Simulation summary

Within r2SCAN shifted to the HSE06 gap, tetragonal Na2SbF6 in P42/mnm, No. 136 is found to have a calculated onset above band gap of 0.20 eV, an onset of direct absorption at 10 per μm of 1.70 eV, a direct absorption at 589 nm of 0.0051 per μm and an efficiency of an ideal solar cell 0.5 μm thick by direct absorption of 11.0 %.
trigonal CeNi(PO4)2 in P-3m1, No. 164 was studied in r2SCAN+U shifted to the HSE06 gap, where its calculated onset above band gap equals 0.09 eV, its onset of direct absorption at 10 per μm equals 2.46 eV, its direct absorption at 589 nm equals 0.00 per μm and its efficiency of an ideal solar cell 0.5 μm thick by direct absorption equals 14.9 %.
beta-GeSe2 was studied in r2SCAN+rVV10 shifted to the HSE06 gap, where its calculated onset above band gap equals 0.24 eV, its onset of direct absorption at 10 per μm equals 3.05 eV, its direct absorption at 589 nm equals 0.00 per μm and its efficiency of an ideal solar cell 0.5 μm thick by direct absorption equals 9.4 %.
Within r2SCAN+rVV10 shifted to the HSE06 gap, monoclinic SrBiCuTe3 in P21/m, No. 11 is found to have a calculated onset above band gap of 0.58 eV, an onset of direct absorption at 10 per μm of 2.32 eV, a direct absorption at 589 nm of 4.5 per μm and an efficiency of an ideal solar cell 0.5 μm thick by direct absorption of 18.5 %.
monoclinic Y2BiH3 in C2/m, No. 12 was studied in r2SCAN shifted to the HSE06 gap + SOC, where its calculated onset above band gap equals 0.32 eV, its onset of direct absorption at 10 per μm equals 1.12 eV, its direct absorption at 589 nm equals 37 per μm and its efficiency of an ideal solar cell 0.5 μm thick by direct absorption equals 0.5 %.
Within r2SCAN+U shifted to the HSE06 gap, Ba2CeWO6 in P-1 is found to have a calculated onset above band gap of 1.49 eV, an onset of direct absorption at 10 per μm of 3.38 eV, a direct absorption at 589 nm of 0.34 per μm and an efficiency of an ideal solar cell 0.5 μm thick by direct absorption of 6.0 %.
rhombohedral Rb3Pm3ZrS8 in R-3m, No. 166 was studied in r2SCAN+rVV10 shifted to the HSE06 gap (remark: 4f levels left out), where its calculated onset above band gap equals 0.40 eV, its onset of direct absorption at 10 per μm equals 3.47 eV, its direct absorption at 589 nm equals 0.00 per μm and its efficiency of an ideal solar cell 0.5 μm thick by direct absorption equals 3.5 %.
orthorhombic TaV2O6 in Amm2, No. 38 was studied in r2SCAN+U shifted to the HSE06 gap, where its calculated onset above band gap equals 0.19 eV, its onset of direct absorption at 10 per μm equals 1.70 eV, its direct absorption at 589 nm equals 37 per μm and its efficiency of an ideal solar cell 0.5 μm thick by direct absorption equals 26.6 %.
Within r2SCAN+rVV10 shifted to the HSE06 gap, orthorhombic Cs2HfTe3 in Cmcm, No. 63 is found to have a calculated onset above band gap of 0.00 eV, an onset of direct absorption at 10 per μm of 1.67 eV, a direct absorption at 589 nm of 5.6 per μm and an efficiency of an ideal solar cell 0.5 μm thick by direct absorption of 30.3 %.
Within r2SCAN+rVV10 shifted to the HSE06 gap, orthorhombic Ag2CuCl2F in Cmc21, No. 36 is found to have a calculated onset above band gap of 0.44 eV, an onset of direct absorption at 10 per μm of 2.88 eV, a direct absorption at 589 nm of 0.018 per μm and an efficiency of an ideal solar cell 0.5 μm thick by direct absorption of 12.1 %.
Within r2SCAN+rVV10 shifted to the HSE06 gap, trigonal Gd2TeS2 in P-3m1, No. 164 is found to have a calculated onset above band gap of 0.33 eV, an onset of direct absorption at 10 per μm of 3.09 eV, a direct absorption at 589 nm of 0.00 per μm and an efficiency of an ideal solar cell 0.5 μm thick by direct absorption of 7.0 %.
Within r2SCAN shifted to the HSE06 gap + SOC, tetragonal BaIr4In2Sn4 in I-42m, No. 121 is found to have a calculated onset above band gap of 0.26 eV, an onset of direct absorption at 10 per μm of 1.06 eV, a direct absorption at 589 nm of 34 per μm and an efficiency of an ideal solar cell 0.5 μm thick by direct absorption of 1.0 %.
rhombohedral Pb4GeTeS4 in R3m, No. 160 was studied in r2SCAN+rVV10 shifted to the HSE06 gap, where its calculated onset above band gap equals 0.21 eV, its onset of direct absorption at 10 per μm equals 1.72 eV, its direct absorption at 589 nm equals 24 per μm and its efficiency of an ideal solar cell 0.5 μm thick by direct absorption equals 25.2 %.
KCu3Te2 in C2/m was studied in r2SCAN shifted to the HSE06 gap, where its calculated onset above band gap equals 0.11 eV, its onset of direct absorption at 10 per μm equals 2.64 eV, its direct absorption at 589 nm equals 4.8 per μm and its efficiency of an ideal solar cell 0.5 μm thick by direct absorption equals 29.1 %.
Na2AgP2O7 in C2/c was studied in r2SCAN shifted to the HSE06 gap, where its calculated onset above band gap equals 0.01 eV, its onset of direct absorption at 10 per μm equals 2.36 eV, its direct absorption at 589 nm equals 0.00 per μm and its efficiency of an ideal solar cell 0.5 μm thick by direct absorption equals 6.1 %.
monoclinic Cs4FeO4 in P21/c, No. 14 was studied in r2SCAN+U shifted to the HSE06 gap, where its calculated onset above band gap equals 0.01 eV, its onset of direct absorption at 10 per μm equals 2.40 eV, its direct absorption at 589 nm equals 0.00 per μm and its efficiency of an ideal solar cell 0.5 μm thick by direct absorption equals 8.5 %.